At the RPBE on rescaled r²SCAN geometries level, a self-supporting film (orientation (101), thickness 0.75 nm) of Mo<sub>2</sub>N (dimolybdenum nitride) (No. 141) (12-layer slab, Mo-terminated on both sides, surface layer 0.94 Å above the next Mo/N layer before relaxation) (remark: not checked against measurements) shows a formation energy per atom relative to the parent bulk crystal at 0 K of 0.501 eV per atom and an effective surface energy γ<sub>eff</sub> at 0 K (excess energy per nominal area) of 2.48 J m-2. According to PBEsol on rescaled r²SCAN geometries, a self-supporting film (orientation (001), thickness 2.36 nm) of NbAs (niobium monoarsenide) (No. 109) (thickness: 16 atomic layers, surfaces: nonequivalent, top termination: Nb) (remark: not checked against measurements) has a formation energy per atom relative to the parent bulk crystal at 0 K of 0.202 eV per atom and an effective surface energy γ<sub>eff</sub> at 0 K (excess energy per nominal area) of 2.19 J m-2. According to PBEsol on rescaled r²SCAN geometries, a free-standing 0.44 nm thick (100) film of CoSi (P213) (8 atomic layers, both faces Co/Si-terminated and cut 1.32 Å above the next Co/Si layer) (remark: not checked against measurements) has a formation energy per atom relative to the parent bulk crystal at 0 K of 0.875 eV per atom and an effective surface energy γ<sub>eff</sub> at 0 K (excess energy per nominal area) of 2.91 J m-2. According to PBEsol on rescaled r²SCAN geometries, a self-supporting film (orientation (110), thickness 1.74 nm) of Ag (elemental silver) (No. 225) (12 monolayers) (remark: not checked against measurements) has a formation energy per atom relative to the parent bulk crystal at 0 K of 0.142 eV per atom and an effective surface energy γ<sub>eff</sub> at 0 K (excess energy per nominal area) of 1.18 J m-2.